Computed values

TlCdCrF6 in P312
functional: sX-LDA
largest spin moment on one atom: 3.043 μB

CdAuP in P6₃/mmc
functional: SCAN
formation energy: 0.06 eV/atom